1. bare W(110), reaction SiH3(NSi2H6) → SiH2(NSi2H6)* + H* at a full inhibitor layer of aniline (bound by aniline → C6H6N* + ½ H2; 2.0 per nm²), 1.48 nm² cell, gas at 10 Pa: transition-state theory on rev-vdW-DF2//r2SCAN+rVV10 (remark: not checked against measurements; from a constrained structure, not a true saddle; other bonds change too; with estimated vibrations) log10(r_net / s⁻¹) per site at 150 °C, competing reactions neglected 4.4, log10(r_net / s⁻¹) per site at 250 °C, competing reactions neglected 4.3, log10(r_net / s⁻¹) per site at 350 °C, competing reactions neglected 4.3
2. isolated slab with 5 metal-atom layers built from bulk ferroelectric Pca21 Hf0.5Zr0.5O2 in the (111) orientation, polar axis c, Hf and Zr in alternate planes, at +3% biaxial strain, with 1 × (OH⁻ added on the positive face and H⁺ added on the negative face) per 48 Å² cell: r2SCAN+rVV10 (remark: not checked against measurements; sensitive to the arrangement of H) vacuum level step across the film (positive-polarization side minus negative-polarization side) 0.93 eV, shift in bulk-based ionization potential from the bare-slab value (averaged over both surfaces) -0.44 eV
3. gas-phase reaction [NbCl5]2 → 2 NbCl5: PBE0-D3(BJ) (remark: not checked against measurements) dissociation enthalpy (T = 298 K) 50.8 kJ/mol, reaction entropy ΔS_r (298 K, 1 bar) 183 J/(mol K)
4. a-Ta2O5 slab with 4.7 surface OH per nm², reaction O-H* + RuO4 → O-RuO3(OH)*, 1.27 nm² cell, gas at 10 Pa: transition-state theory on HSE06-D3(BJ)//r2SCAN+rVV10 (remark: r2SCAN+rVV10 missed its lab check on sticking probabilities; a lower path may exist; one patch of a glass that a learned potential made; the slab has a lower form) Arrhenius activation energy E_a with the adsorbed state as initial state, T = 250 °C 1.81 eV, log10[k(250 °C)/s⁻¹] for the adsorbed precursor state reacting -6.4, log10(k_−1/s⁻¹) for the reverse step at 250 °C 9.5, log10 of the site-normalized forward reaction rate in s⁻¹ at 250 °C, treating the reaction as irreversible -10.8
5. elementary step Al(CH3CH(CH2)CH3)(acac)_ad → Al(acac)_ad + CH3CH(CH2)CH3_ad on the Al/Sc-terminated (111) face of Al3Sc, acac: acetylacetonate: harmonic transition-state theory on RPBE//rev-vdW-DF2 log10(k_f/s⁻¹) at 200 °C 6.8, log10(k_f/s⁻¹) at 300 °C 8.0, log10(k_f/s⁻¹) at 400 °C 8.8, log10 of the backward rate constant in site⁻¹ s⁻¹ at 300 °C and unit coverages 5.9
6. reaction Rh(acac)3* → Rh(CH3C(O)CHC(CH2)O)(acac)2* + H* on Rh(111) precovered with 3.8 CO per nm², 1.57 nm² cell, acac: acetylacetonate: optB88-vdW//rev-vdW-DF2 (remark: the same calculation in rev-vdW-DF2 missed its lab check on clean surfaces' barriers; the barrier may be too high, as the path starts above the reactants' lowest state) activation barrier relative to the adsorbed reactant 0.52 eV, transition-state energy relative to that on the clean surface, both referenced to the gas phase -0.62 eV
7. CoSi2(111) (bare, Si-Co-Si termination), C atom (bonded to H, O and 2 C) of intact adsorbed iPrOH, coverage 0.91 per nm²: PBEsol ΔSCF on r2SCAN+rVV10 geometries (remark: its lab check passed, but had no case like this) C 1s core-level binding energy relative to E_F (calibrated against one experimental peak) 286.82 eV
8. Ti2CN (I41/amd, #141), vacancy-mediated W diffusion on the Ti sublattice, an ordered alloy: RPBE on r2SCAN geometries (remark: not checked against measurements) binding energy of the solute–vacancy pair (positive values mean binding) 0.44 eV
9. clean Ru(0001), reaction [C2H5O]* + Ru(tmm)(CO)3 → [C2H5O]Ru(tmm)(CO)2* + CO (Ru(tmm)(CO)3 = tricarbonyl(trimethylenemethane)ruthenium) at a full inhibitor layer of ethanol (bound by EtOH → C2H5O* + ½ H2; 5.7 per nm²), less one molecule per cell,, 1.57 nm² cell: r2SCAN+rVV10 (remark: not checked against measurements; the top may be a constrained point on the way into the layer) TS energy relative to separated reactants -0.11 eV
10. gaseous NbF4Cl⁻, doublet, anion of: chlorotetrafluoroniobium: ωB97X-D3(BJ) maximum Hirshfeld spin population on a single F atom 0.05, net Hirshfeld spin population at the Cl site 0.05
11. Cl-covered Si(001)-2×1 with rebonded SB steps, reaction H(g) + Cl* → HCl(g) (abstraction by a radical) at a surface Si atom that is rebonded to a step, 4.73 nm² cell: HSE06-D3(BJ)//r2SCAN+rVV10 with a CCSD(T) cluster correction (remark: not checked against measurements) adsorption energy of the reactant before it reacts (negative values mean binding) -0.03 eV, reaction energy from separated reactants to separated products -0.38 eV, reaction energy ΔE, separated reactants → adsorbed products (before desorption) -0.52 eV, desorption energy E_des (gaseous product) 0.14 eV
12. Zr4Al3 (P6/mmm): r2SCAN+rVV10//rev-vdW-DF2 heat of formation -0.53 eV/atom